When rhombohedral Ca1 Cs1 I3(10-10) surface (space group R-3c) (7.5 Å film) is calculated with HSE06 hybrid DFT, the mean nearest-neighbor separation is 3.165 Å, the slab thickness between the outermost nuclei is 7.327 Å and the shortest interatomic distance d_min is 2.934 Å. We ran DFT (PBEsol) on monoclinic Cu7 Ni3(110) surface (space group C2/m) (10.2 Å film) and found that its D(E) averaged from about 0.2 eV below to about 0.2 eV above EF is 0.766 states/eV per atom. We ran DFT (PBEsol) on hexagonal Mo3 Ni1 Ru2 (space group P-6m2) and found that its calculated band gap Eg is 0.0 eV. When a (0001) slab of Ru1 V2 (about 13 Å thick ({111} on the underlying cubic axes), with Ta for the outermost V) is calculated with DFT (PBEsol), the work function φ is 3.6 eV. We ran HSE03 on monoclinic Fe3 In4 (space group C2/m) and found that its calculated band gap Eg is 0.0 eV. When Ba5Nb4O15 (space group P-3m1) is calculated with rMS-RPBEl, the calculated largest gap near EF is 3.100 eV and the calculated gap between the highest occupied and lowest unoccupied levels is 3.100 eV. Experimentally, it has a band gap of 3.85 eV (layered perovskite). When a neutral iron vacancy (V_Fe) in cubic Fe1 Pt1 Sc2 (space group Fm-3m) (32-atom cell) is calculated with HSE12s (remark: doubtful), the net spin magnetisation per cell is 11.02 Bohr magnetons. When Ga substituting for In in Au6In (space group P4/mmm) (1 in 4) is calculated with HSE06 hybrid DFT, the substitution energy is 0.2 eV. We ran HSE06+D3(BJ) on Ti substituting for V in VTe2H (space group R3m) (1 in 13) (remark: doubtful: it includes the strain energy of another functional's geometry) and found that its substitution energy is -0.6 eV. When arsenopyrite-type FeAsSe(010) surface (14.5 Å film) is calculated with DFT (PBEsol), the work function φ is 4.7 eV. We ran DFT (PBEsol) on a selenium dopant on an iodine site (Se_I) (5-fold site) in tetragonal I6 K2 Pt1 (space group P4/mnc) (1 in 24) and found that its lattice parameter along the a axis is 7.372 Å, its cell length c is 11.82 Å, its average distance from the dopant site to its nearest neighbor is 2.438 Å and its ΔV/V (per-atom volumes) is -0.636 %. When monoclinic I1 O5 Sr2(001) surface (space group C2) (16.9 Å film) is calculated with BEEF-vdW (remark: doubtful: it includes the strain energy of another functional's geometry), the specific surface energy is 0.5 J/m2.